Al7P3As4 (space group C2, #5) by PBE => shortest distance from As to its first shell of neighbours 2.470 Å, longest distance from As to its first shell of neighbours 2.479 Å
InGa7P5As3 (space group Cm, #8) by PBE => shortest distance from As to its first shell of neighbours 2.475 Å, longest distance from As to its first shell of neighbours 2.507 Å
Al4PAs3 (space group Cm, #8) by PBEsol => shortest distance from As to its first shell of neighbours 2.438 Å, longest distance from As to its first shell of neighbours 2.467 Å
Ti2P2As3I3 (space group Cm) by PBE+D3(BJ) => shortest distance from As to its first shell of neighbours 2.244 Å, longest distance from As to its first shell of neighbours 2.837 Å
Cr2VAs2I2 (space group C2/m, #12) by PBEsol => shortest distance from As to its first shell of neighbours 2.442 Å, longest distance from As to its first shell of neighbours 2.495 Å
In6PAs5 (space group Cm) by r2SCAN => shortest distance from As to its first shell of neighbours 2.632 Å, longest distance from As to its first shell of neighbours 2.650 Å
GaAl2AsSb2 (space group Pm, #6) by PBE => shortest distance from As to its first shell of neighbours 2.492 Å, longest distance from As to its first shell of neighbours 2.571 Å